First-principles data

- pair of bare Co(0001) and, as its reference, amorphous SiO₂ with 4.1 OH/nm², initial uptake of (ethylcyclopentadienyl)(pyrrolyl)ruthenium with no inhibitor, precursor at 10 Pa: transition-state theory on optB88-vdW//r²SCAN+rVV10 (no better than guessing on published processes) (remark: r2SCAN+rVV10 missed its lab check on sticking probabilities; first steps on ideal surfaces, not a film's selectivity; one patch of a glass that a learned potential made; the slab has a lower form; this approach missed its lab check on selectivity; uptake on Co(0001) may be too high; uptake on SiO2 is rough) log10 of the uptake rate ratio of Co(0001) to SiO₂ at 150 °C 0.0, log10 of the uptake rate ratio of Co(0001) to SiO₂ at 350 °C 2.1